Computed values

## HfF₄ (hafnium tetrafluoride) [Cmcm]
GGA-PBE results
total magnetic moment per atom: 0.00 μB per atom

## Rb2YCuSb2 [P-4m2]
r²SCAN results
total magnetic moment per atom: 0.00 μB per atom

## Fe6Ga3As [P-6m2]
r²SCAN results
remark: the magnetic order is undecided
total magnetic moment per atom: 0.00 μB per atom

## Ba₂La₃As₄ [P-3m1]
r²SCAN results
total magnetic moment per atom: 0.00 μB per atom

## TbCo₃B₂ [P6/mmm]
r²SCAN results
remark: 4f moments left out
total magnetic moment per atom: 0.00 μB per atom
measured: saturation moment per atom 1.15 μB

## Li₄(PO₄)F [P-1]
r²SCAN results
total magnetic moment per atom: 0.00 μB per atom

## NiCrF5 [C2/c]
r²SCAN+U results
total magnetic moment per atom: 0.00 μB per atom

## La₂PbSb₄ [P-4m2]
r²SCAN+rVV10 results
total magnetic moment per atom: 0.00 μB per atom